Simulation summary

[SevenNet-0 (machine-learned potential)] Cd₃F₂Br₂Cl₂ [Fmmm, #69] (remark: doubtful: the cell and its end members may not have kept one structure): E_mix (ref. Cd₃F₂Br₄ and Cd₃F₂Cl₄, both I4/mmm) = -1.071 meV per atom